First-principles data

1. hydroxylated monoclinic HfO2(-111) surface (2.3 terminal OH/nm², 2.3 bridging OH/nm²), surface O atom (bonded to 2 Hf, and to Nb of the adsorbate; 0.6 Å below the adsorbate-free surface's top heavy atom) beside intact adsorbed NbCl5, surface coverage 0.76 nm⁻²: r2SCAN ΔSCF on r2SCAN+rVV10 geometries (remark: its lab check passed, but had no case like this; a bond of the surface opens) core-level O 1s binding energy (from the vacuum level of the adsorbate-free surface, calibrated to one measured line) 535.97 eV, core-level O 1s binding-energy shift (relative to the substrate's own line) 0.76 eV, initial-state part of the O 1s shift (relative to the substrate's own line) 1.00 eV, final-state (screening) part of the O 1s shift (relative to the substrate's own line) -0.24 eV